Simulation summary

clean (10-10) surface of wurtzite ZnO, surface Zn atom (bonded to 3 O, and to N of the adsorbate; 0.1 Å above the adsorbate-free surface's top heavy atom; one of 2 alike) beside the adsorbed product of the step SiH2(NEt2)2 → SiH2(NEt2)* + NEt2*, adsorption density 0.75 nm⁻² by r2SCAN on r2SCAN+rVV10 geometries (remark: the product may have lower forms) → Bader atomic charge q(Zn) in the electronic ground state 1.24 e, Zn Bader charge (core-hole state, incl. hole charge) 1.79 e, difference between the highest and lowest initial-state Zn 2p3/2 shifts of like atoms 0.30 eV
an O vacancy near the interface of amorphous Y2O3 on amorphous SiO2, 1.7 Å into the amorphous Y2O3 from interface 1, at a site bonded to 4 Y by HSE06 hybrid DFT (remark: one site in one model; shallow levels aren't counted; a lower structure may be missing) → equilibrium trap charge state with EF at Ev of a-Y₂O₃ 2 e, stable charge q with the Fermi energy at the amorphous Y₂O₃ conduction-band edge 0.00 e
a 2-atom Fe cluster on bare TiC(100), lowest form found, unreacted with the surface by r2SCAN+rVV10 (remark: this method missed its lab check) → energy gain per atom on clustering of isolated adatoms (positive if clustering is favorable) 0.34 eV, energy cost of splitting off one atom as an isolated adatom 0.67 eV, formation energy per atom relative to the bulk metal 1.50 eV, Eb/n relative to isolated gas-phase atoms (positive = bound) 3.38 eV
single Ni atom adsorbed on Ir(110) by transition-state theory on PBEsol (remark: the same calculation in r2SCAN+rVV10 missed its lab check on barriers) → adatom hop rate per path along the second-easiest diffusion direction at 25 °C 2e-12 s⁻¹, adatom hop rate per path along the second-easiest diffusion direction at 100 °C 1.4e-07 s⁻¹, adatom hop rate per path along the second-easiest diffusion direction at 250 °C 0.043 s⁻¹, adatom hop rate per path along the second-easiest diffusion direction at 400 °C 48 s⁻¹
a-In–Ga–Zn–O with cation ratio In:Ga:Zn = 1:3:2, O atom (bonded to 1 Ga and 3 Zn; to 1 Ga and 2 Zn without the defect; 3.37 Å from the defect) at an O vacancy with one H 3.9 Å away (charge -1; as H on metal; the missing O was bonded to 1 Ga and 3 Zn; the metals nearest to the vacant site are Ga at 1.6 Å, Zn at 1.6 Å, Ga at 2.0 Å, Ga at 3.2 Å and Ga at 3.3 Å) by r2SCAN meta-GGA (remark: not checked against measurements; a learned potential made the glass; it may ionize in a larger cell; metals trap two of the electrons, and in HSE06 such forms are almost never as stable as charge +1; without the cell's charged background, about 0.2 eV higher per unit of positive charge; with the core hole its sign may differ) → ΔEB(O 1s, initial state) with respect to the pristine-film O average -0.22 eV, initial-state ΔBE(O 1s) vs. the same atom without the defect 0.06 eV
gas-phase reaction HfCl₃F + HF → HfCl₂F₂ + HCl by r2SCAN-D4//ωB97X-D3(BJ) (remark: the same calculation in ωB97M-V missed its lab check on activation energies) → enthalpy of activation at 298 K (singlet pathway, from separated reactants) -21.7 kJ/mol
cubic Y₂O₃ (Ia-3), oxygen vacancy neighboring yttrium-site hafnium, charge 0, spin 1/2, on the Y site with 6 O at a mean 2.28 Å, about C1 symmetry, nucleus: O with 4 Y at 2.22 to 2.29 Å, 4.28 Å from the atom with the most spin by PBEsol on HSE06 geometries → a_iso(¹⁷O) -10.9 MHz, axial component of the ¹⁷O hyperfine tensor, (A∥ − A_iso)/2 -2.47 MHz, ¹⁷O CQ -0.74 MHz, net spin within the atom's Voronoi cell 0.048 electrons
reaction SiH₃CH₃* → CH₃* + SiH₃* on Co/Si-terminated CoSi(100) precovered with 1.3 iPr-amd per nm², 1.56 nm² cell, iPr-amd: N,N'-diisopropylacetamidinate by rev-vdW-DF2 (remark: this method missed its lab check on clean surfaces' barriers; the barrier may be too high, as the path starts above the reactants' lowest state) → activation barrier for the back reaction starting from separately adsorbed products 1.20 eV, transition-state energy relative to the gas-phase reactant -0.12 eV